[HSE06-D3(BJ)//r²SCAN+rVV10 with a ωB97M-V cluster correction] β-Si3N4(0001) with surface group densities of 6.0 nm⁻² for NH2 and 6.0 nm⁻² for NH, etch step (*N)GeF3 + HF(g) → *NH + GeF4(g) (HF breaking the last Ge-N back bond; once the site has reacted with 2 HF; Ge in place of the reacting Si atom; the site also has a dative bond to *NH; the site also has a dative bond to *NH2), 1.50 nm² supercell (remark: r2SCAN+rVV10 missed its lab check on barriers; a higher saddle may lie on the way; other bonds change too; the by-product is still bonded; the reference surface relaxed to a lower form): activation energy of the reverse reaction starting from the adsorbed products = 1.89 eV
[ωB97X-D3(BJ)] gas-phase reaction SiH(CH3)3 + SiH3N(CH3)2 → SiH(CH3)2(N(CH3)2) + SiH3CH3: entropy of the singlet transition state relative to the separated reactants at 298 K and 1 bar = -206.5 J/(mol K), zero-point energy correction to the activation enthalpy from separated reactants (singlet pathway) = 12.7 kJ/mol
[DFT-r2SCAN] Zr at the Ru(0001)/Si-terminated 3C-SiC(111) coincidence interface, substituting at the most open Ru lattice site, areal density one solute per 0.76 nm², 4:3 cell matching, rotation angle 30°, SiC in-plane strains of 1.4% and 1.4% (remark: not checked against measurements; an idealized interface, with no sites tried inside the SiC): energy change on moving the solute from a substitutional site in bulk Ru to the segregation site = -1.62 eV
[rev-vdW-DF2//r²SCAN+rVV10] (010) surface of fluorinated β-Ga2O3, 11.6 F atoms/nm², ligand transfer F* + SiF3Cl → Cl* + SiF4, which hands Cl to a top Ga atom (originally bonded to 3 F and 2 O), surface unit cell of 1.37 nm² (remark: not checked against measurements; the surface is metastable, as it has a lower form): ΔE_min of the bound states found relative to the separated reactants = -1.24 eV
[r²SCAN on r²SCAN+rVV10 geometries] bare NiSi(010), in the setting Pnma, whose b is the shortest axis, surface Ni atom (bonded to 4 Si, and to S of the adsorbate; 0.3 Å above the adsorbate-free surface's top heavy atom) beside intact adsorbed BuSH, coverage 0.89 per nm² (remark: the thin slab distorts; the surface is metastable, as it has a lower form; at best metastable, as a reacted form is lower): ground-state Bader charge of Ni = -0.34 e, final-state Bader charge of Ni, including the core-hole charge = 0.01 e
[HSE06 ΔSCF on r²SCAN+rVV10 geometries] amorphous Ta2O5 bearing 4.7 OH groups per square nanometer, Al atom (in CH3Al; bonded to C, and to 3 O of the surface) of the adsorbed product of the step O-H* + O-AlMe2* → (O)2AlMe* + CH4 (earlier: AlMe3 monomer binds at O-H and loses Me as CH4), adsorbed at a surface density of 0.79 × 10¹⁴ per cm² (remark: not checked against measurements; one small patch, and a learned potential made the glass; the surface is metastable, as it has a lower form; the product may have lower forms): Al 2p3/2 CLS (ref. Al bonded to 3 C in TMAl gas) = -0.82 eV
[DD-PBE0] O-vacancy defect in an a-In-Ge-O film composition of In:Ge = 5:1 (atomic), mean across sites (remark: a learned potential made the glass; not checked against measurements; some of its traps are shallow in r2SCAN, and may ionise in a larger cell; leaves out sites that trap nothing; at some sites another trap is over 1 eV lower): transition level (+2/0) below E_c = -0.08 eV, (+2/0) charge transition level below the conduction band minimum, after any downhill hop in each charge state = -0.20 eV, depth of the +2/0 charge-transition level below the conduction-band minimum, same site for both charge states = 0.07 eV
[HSE06 ΔSCF on r²SCAN geometries] glassy InGaZnO4, Ga atom (with a share of the trapped electrons; neighbours O at 1.92, 1.93 and 1.97 Å; nearest metal Zn at 2.63 Å; 1.55 Å from the defect) at an O vacancy holding one H (charge -1; as H on metal; the missing O was bonded to 1 In, 2 Ga and 1 Zn; nearest metals Ga at 1.5 Å, Zn at 1.7 Å, In at 2.4 Å, Ga at 2.5 Å and Ga at 2.9 Å) (remark: not checked against measurements; a learned potential made the glass; it may ionize in a larger cell; metals trap two of the electrons, and in HSE06 such forms are almost never as stable as charge +1; without the cell's charged background, about 0.2 eV higher per unit of positive charge): ΔE_B(Ga 2p) with respect to the pristine-film Ga average = -0.51 eV
[DD-r²SCAN] diamond cubic Si (Fd-3m, No. 227), sulfur at a substitutional site paired with gold at a substitutional site, net magnetization 1 μB (q = 0), 0 μB (q = -1) (remark: such values missed their lab check): E_rel (q = 0, from the q = -1 geometry) = 0.14 eV, dimensionless Huang–Rhys coupling constant S for the defect relaxing in charge state 0 from its charge -1 geometry = 8.9, 1D effective phonon energy ħΩ, charge 0, 0/-1 CCD = 16 meV, E_rel (q = -1, from the q = 0 geometry) = 0.12 eV, dimensionless Huang–Rhys coupling constant S for the defect relaxing in charge state -1 from its charge 0 geometry = 8.1, 1D effective phonon energy ħΩ, charge -1, 0/-1 CCD = 15 meV
[CCSD(T)//ωB97X-D3(BJ)] gas-phase dissociative ionization e⁻ + GeMe2(CF3) → GeMe2 + CF3⁺ + 2 e⁻ (remark: not checked against measurements; a structure keeps a stray imaginary mode): thermochemical onset at 0 K = 11.18 eV
[ωB97X-D3(BJ)] an intermediate of the gas-phase ligand exchange InF3 + SiH2I2 → InF2I + SiH2FI, singlet, with both the old and the new bonds, off the path: d(In–F) for the bond broken by the reaction = 2.11 angstrom, MBO(In–F) for the bond broken during the reaction = 0.38, d(Si–I) for the bond broken by the reaction = 2.60 angstrom, MBO(Si–I) for the bond broken during the reaction = 0.79, indium–iodine distance for the bond that the reaction forms = 2.69 angstrom, bond order (Mayer) of the In–I bond formed on going from reactants to products = 0.67
[PBEsol on HSE06 geometries] wurtzite GaN (P63mc), Pt on Ga's site, charge +1, spin 1, about Cs symmetry, nucleus: Ga with 4 N at 1.93 to 1.96 Å, 3.18 Å from the atom with the most spin, mean of 2 alike (remark: the ground state is unsure; the isotropic part lacks core polarization): A_iso(⁶⁹Ga) = 2.96 MHz, axial hyperfine coupling constant b of ⁶⁹Ga (with A∥ = a + 2b) = -1.49 MHz
[RPBE-D3(0) on r²SCAN+rVV10 geometries] one Si atom on free-standing graphene with an N-substituted divacancy (4 rim atoms replaced) (remark: barely checked against measurements): BE at the most stable site (vs. gas-phase atom, positive if bound) = 5.98 eV, energy relative to an adatom on the pristine sheet, at its deepest site = -5.55 eV
[ωB97X-D3(BJ)] the reactant complex of the gas-phase ligand exchange ScHCl2 + SiH4 → ScH2Cl + SiH3Cl, singlet: silicon–chlorine distance for the bond that the reaction forms = 4.09 angstrom, bond order (Mayer) of the Si–Cl bond formed on going from reactants to products = 0.00
[binary-encounter-Bethe (BEB) theory on G0W0 levels//ωB97X-D3(BJ)] gaseous MoCp(NO), name: (cyclopentadienyl)(nitrosyl)molybdenum (remark: not checked against measurements; a ground state's spin is unsure; spin-contaminated): total EI cross section (50 eV) = 21.1 Å², total EI cross section (70 eV) = 22.2 Å², total EI cross section (100 eV) = 21.5 Å², total EI cross section (200 eV) = 17.2 Å², total EI cross section (500 eV) = 10.1 Å², total EI cross section (1000 eV) = 6.16 Å²
[RPBE//rev-vdW-DF2] CH3CH2I adsorbed on Ir(111) already carrying 4.8 I adatoms per square nanometre, 1.03 nm² surface supercell (remark: the same calculation in rev-vdW-DF2 missed its lab check on clean surfaces): adsorption energy (negative values indicate binding) = 0.58 eV, adsorption energy difference from the bare surface (positive if weaker) = 0.73 eV
[PBEsol ΔSCF on r²SCAN geometries] m-HfO2, interstitial copper atom paired with a tin-for-hafnium substitution, charge -1, atom: Sn with 6 O at 2.09 to 2.68 Å and 1 Cu at 2.42 Å, part of the defect (remark: such values missed their lab check, which had only other elements): Sn 3d BE shift referenced to the tin-on-hafnium defect with charge 0 = -1.90 eV
[ωB97M-V/C-PCM//B3LYP-D4] Si–N bond cleavage in SiF3-NHBH2 (a cluster model of SiBN) by HF together with H3O⁺ in aqueous solution, associative reaction path, 1 M etchant as a preformed complex, 3 added explicit waters (remark: this method missed its lab check; ωB97M-V's Si-N barriers are far below those from measured etch rates): Gibbs energy of activation at 25 °C taken as the largest increase from the reactants or any preceding minimum = 75.8 kJ/mol, lg(k/s⁻¹) per bond from Eyring theory at 25 °C and c(preassociated etchant) = 1 mol/L = -0.5
[r²SCAN+rVV10] hydroxylated α-Al2O3(0001) with 15.3 bridging OH per nm², reaction O-H* + TiF4 → O-TiF3* + HF (first ligand exchange), 1.37 nm² surface cell: equilibrium length of the product's newly created Ti-O bond = 1.87 angstrom
[harmonic transition-state theory on rev-vdW-DF2] the reaction Ru(dmbd)(CO)3* → Ru(CH3C(CH2)C(CH2)CH2)(CO)3* + H* on Ru(10-15) precovered with 5.9 O per nm², 1.69 nm² cell, dmbd: 2,3-dimethylbutadiene (remark: this method missed its lab check on clean surfaces' barriers; the barrier may be too high, as the path starts above the reactants' lowest state; the layer rearranges into a higher form than its reference, and a lower one may exist; the search may have missed a lower arrangement of the layer; may be too fast, as any rise to the separated fragments isn't counted): log10 k_fwd (s⁻¹) at 200 °C = 2.0, log10 k_fwd (s⁻¹) at 300 °C = 3.8, log10 k_fwd (s⁻¹) at 400 °C = 5.2, base-10 logarithm of the reaction probability per incident gas molecule at 300 °C, if not blocked by the layer = 0.0
[DFT-r2SCAN] amorphous 3:2:1 indium-gallium-zinc oxide, 11 O atoms (those within 4 Å of the defect) at interstitial H (charge -1; as H on metal; nearest metals Ga at 1.7 Å, In at 2.1 Å, In at 2.1 Å, In at 2.9 Å and Ga at 3.2 Å) (remark: not checked against measurements; a learned potential made the glass; usually not the lowest form at this charge; without the cell's charged background, about 0.2 eV higher per unit of positive charge): mean initial-state O 1s core-level shift (CLS) in binding energy vs. the same atoms without the defect = -0.10 eV
[ωB97M-V/SMD//B3LYP-D4 with 12 explicit outer waters and a learned potential's vibrations] aqueous conversion of [Hf(C7H5O2)(OH)3(H2O)2] (pentagonal bipyramidal, singlet, ligand bound by 2 carboxyl O) to [Hf(C7H5O2)(OH)3(H2O)] (octahedral, singlet, ligand bound by 2 carboxyl O), balanced by liquid water; ligand, in any protonation state: benzoate (remark: not checked against measurements; unsure by about 10 kJ/mol): standard free energy change ΔG° at 25 °C = 26.0 kJ/mol
[DFT-r2SCAN] cubic InP (F-43m, No. 216), interstitial hydrogen atom paired with a phosphorus-site vacancy, charge 0, C2v symmetry, local vibrational mode: the 2nd highest of 3, a bend or wag of H across its bonds to In and In (remark: the cell may be too small; may depend on the cell's size and k-points): deuterium isotopic shift Δν in the harmonic approximation (D substituted for the defect H) = -192.9 1/cm, ν(H)/ν(D) (harmonic, H → D at the defect) = 1.406
[r²SCAN+rVV10 on rescaled rev-vdW-DF2 geometries] Ni_Ti defect at a depth of 4.2 Å in Si-terminated C49-TiSi2(021), axes labelled so that a < c < b (remark: the same calculation in rev-vdW-DF2 missed its lab check on pure metals; the real surface would probably be partly covered by its own adatoms): substitution energy relative to bulk Ti and ferromagnetic bulk Ni = 2.81 eV, ΔE_seg (this site minus the equivalent site at 4.5 Å depth) = 0.10 eV